We ran DFT (r2SCAN) on the (100) surface of Mg₂ZrRh intermetallic (space group I4/mmm) (4.3 Å thin film) and found that its electronic DOS in a window of about ±0.2 eV centered on the Fermi energy is 0.726 states/eV per atom.

We ran WC on YNiCu intermetallic (space group Pmma) and found that its electronic DOS in a window of about ±0.2 eV centered on the Fermi energy is 0.646 states/eV per atom.

We ran hybrid DFT (HSE06) on SrAu₂AgAl₂ intermetallic (space group P3̄m1) and found that its electronic DOS in a window of about ±0.2 eV centered on the Fermi energy is 0.251 states/eV per atom.

We ran TASK on the (001) surface of CV2 (space group Pbcn) (12.5 Å film) and found that its electronic DOS in a window of about ±0.2 eV centered on the Fermi energy is 0.364 states/eV per atom.

When the (101) surface of Sc₄HfPd₅ intermetallic (space group P4/mmm) (12.8 Å thin film) is calculated with DFT (r2SCAN), the electronic DOS in a window of about ±0.2 eV centered on the Fermi energy is 0.670 states/eV per atom.

We ran hybrid DFT (HSE06) on plutonium monoantimonide (space group Fm3̄m) (remark: doubtful: the cells may be in different spin or electronic states, so their differences needn't come from the stated change) and found that its electronic DOS in a window of about ±0.2 eV centered on the Fermi energy is 1.373 states/eV per atom, its electron spin polarization in an energy window around E_F is 88.48 % and its largest on-site spin moment is 5.007 μB. Experiment gives it an ordered moment of 0.63 μB (for Pu).

We ran vdW-DF on the (100) surface of strontium nickel arsenide (SrNiAs₂) (space group Cmcm) (8.7 Å thin film) and found that its electronic DOS in a window of about ±0.2 eV centered on the Fermi energy is 0.499 states/eV per atom.

We ran hybrid DFT (HSE06) on the (100) surface of Ta₂Mo₉ intermetallic (space group P1̄) (15.5 Å thin film) and found that its electronic DOS in a window of about ±0.2 eV centered on the Fermi energy is 0.605 states/eV per atom.

When the (111) surface of dinickel silicide (space group Fm3̄m) (15.2 Å thin film) is calculated with hybrid DFT (HSE06), the electronic DOS in a window of about ±0.2 eV centered on the Fermi energy is 0.397 states/eV per atom.

We ran BEEF-vdW on the (11-20) surface of Sc3Zn2Ga (space group P-3m1) (7.0 Å film) and found that its electronic DOS in a window of about ±0.2 eV centered on the Fermi energy is 0.937 states/eV per atom.

When the (100) surface of BaTiPt intermetallic (space group P4/nmm) (11.3 Å thin film) is calculated with hybrid DFT (HSE06), the electronic DOS in a window of about ±0.2 eV centered on the Fermi energy is 0.985 states/eV per atom.

When the (110) surface of Y₅NiAu₄ intermetallic (space group P4/mmm) (5.0 Å thin film) is calculated with DFT (r2SCAN), the electronic DOS in a window of about ±0.2 eV centered on the Fermi energy is 0.950 states/eV per atom.

We ran rVV10 on hafnium zirconium tin selenide (HfZrSnSe₆) (space group R3) and found that its electronic DOS in a window of about ±0.2 eV centered on the Fermi energy is 0.245 states/eV per atom.

We ran DFT (LDA) on Mg₂Au₃Bi intermetallic (space group P4/mmm) and found that its electronic DOS in a window of about ±0.2 eV centered on the Fermi energy is 0.361 states/eV per atom.

When platinum nickel silicide (Pt₂NiSi₄) (space group R3̄m) is calculated with mBEEF, the electronic DOS in a window of about ±0.2 eV centered on the Fermi energy is 0.322 states/eV per atom.

We ran r²SCAN+rVV10 on Ti2VSi2Ge (space group Cmmm) and found that its electronic DOS in a window of about ±0.2 eV centered on the Fermi energy is 0.556 states/eV per atom.

When a film with its surfaces parallel to the (112̄0) planes of ScAuIn intermetallic (~9 Å thick, outermost In replaced by Mg) is calculated with hybrid DFT (HSE06) (remark: doubtful), the electronic DOS in a window of about ±0.2 eV centered on the Fermi energy is 0.759 states/eV per atom.

We ran HSEsol on the (110) surface of Mn₂Fe₃Pt₂Ni₃ intermetallic (space group P4mm) (3.7 Å thin film) (remark: not the ground state) and found that its electronic DOS in a window of about ±0.2 eV centered on the Fermi energy is 0.260 states/eV per atom and its largest on-site spin moment is 4.525 μB.

We ran vdW-DF3-opt2 on the (101̄0) surface of dititanium carbide (space group P3̄m1) (10.5 Å thin film) and found that its electronic DOS in a window of about ±0.2 eV centered on the Fermi energy is 1.087 states/eV per atom.

When a film with its surfaces parallel to the (112̄0) planes of NiSnBi intermetallic (with a thickness of about 8 Å, orientation given in the ordered crystal's own axes) is calculated with HISS (remark: doubtful), the electronic DOS in a window of about ±0.2 eV centered on the Fermi energy is 0.287 states/eV per atom.

When the (100) surface of CaAg2GeSi (space group I4mm) (8.5 Å film) is calculated with DFT (r2SCAN) (remark: doubtful), the electronic DOS in a window of about ±0.2 eV centered on the Fermi energy is 0.349 states/eV per atom.

When a 2D form of ordered WSe₁.₅Te₀.₅ (space group Pm) (2-layer-thick film) is calculated with DFT (LDA), the electronic DOS in a window of about ±0.2 eV centered on the Fermi energy is 0.170 states/eV per atom.

When a film with its surfaces parallel to the (001) planes of Co₂Pt intermetallic (with a thickness of about 11 Å) is calculated with DFT (LDA), the electronic DOS in a window of about ±0.2 eV centered on the Fermi energy is 1.455 states/eV per atom and the largest on-site spin moment is 1.810 μB.

We ran DFT (r2SCAN) on the (100) surface of ZrCuGa intermetallic (space group Pnma) (9.7 Å thin film) and found that its electronic DOS in a window of about ±0.2 eV centered on the Fermi energy is 0.863 states/eV per atom.

We ran SCAN+rVV10 on the (110) surface of V₂Sn intermetallic (space group I4/mmm) (11.4 Å thin film) and found that its electronic DOS in a window of about ±0.2 eV centered on the Fermi energy is 1.133 states/eV per atom.

We ran DFT (r2SCAN) on SrAuZn₂Sn intermetallic (space group I4mm) and found that its electronic DOS in a window of about ±0.2 eV centered on the Fermi energy is 0.334 states/eV per atom.

When the (010) surface of tantalum niobium vanadium carbide (Ta₃Nb₂VC₆) (space group C2/m) (4.7 Å thin film) is calculated with r²SCAN+SOC, the electronic DOS in a window of about ±0.2 eV centered on the Fermi energy is 0.543 states/eV per atom.

When La₅Ag₄Cu intermetallic (space group P4/mmm) is calculated with DFT-PBEsol, the electronic DOS in a window of about ±0.2 eV centered on the Fermi energy is 1.087 states/eV per atom, the VRH shear modulus G is 16.08 GPa, the Young's modulus (Voigt–Reuss–Hill average) is 44.15 GPa, the single-crystal elastic constant C11 is 69.52 GPa, the single-crystal elastic constant C12 is 49.57 GPa and the single-crystal elastic constant C13 is 53.28 GPa.

We ran HSE12s on the (10-10) surface of Nb2Cu3Al (space group P63/mmc) (12.8 Å film) and found that its electronic DOS in a window of about ±0.2 eV centered on the Fermi energy is 0.511 states/eV per atom and its largest on-site spin moment is 0.779 μB.

We ran HSEsol+SOC on VNiGa intermetallic (space group P6₃/mmc) and found that its electronic DOS in a window of about ±0.2 eV centered on the Fermi energy is 0.645 states/eV per atom.

When the (100) surface of Sc2SnO2 (space group I4/mmm) (5.3 Å film) is calculated with hybrid DFT (HSE06), the electronic DOS in a window of about ±0.2 eV centered on the Fermi energy is 0.350 states/eV per atom.

When the (0001) surface of ZrZn3 (space group P63/mmc) (4.3 Å film) is calculated with DFT-PBEsol (remark: doubtful), the electronic DOS in a window of about ±0.2 eV centered on the Fermi energy is 0.829 states/eV per atom.